Calculations on PbAl2SnO6 (R3) with LDA yield an effective mass of electrons of 0.55 mₑ.
Calculations on Al3GaAs2Sb2 (Pmm2) with PBEsol (remark: doubtful) yield an effective mass of electrons of 0.08 mₑ.